Calculated properties

Q: What does RPBE ΔSCF on r²SCAN+rVV10 geometries give for a surface Rh atom (bonded to 9 Rh, and to C of the adsorbate; 0.1 Å above the adsorbate-free surface's top heavy atom; one of 5 alike) beside intact adsorbed dicobalt hexacarbonyl tert-butylacetylene on uncovered (111) face of rhodium (1.01 nm⁻² coverage) (remark: its lab check passed, but had no case like this; partly dissociated, with a bond stretched by over 18%; at best metastable, as a reacted form is lower)?
A: The Rh 3d5/2 core-level binding energy relative to EF (calibrated against one experimental peak) is 307.22 eV and the Rh 3d5/2 BE shift from the substrate signal is 0.00 eV.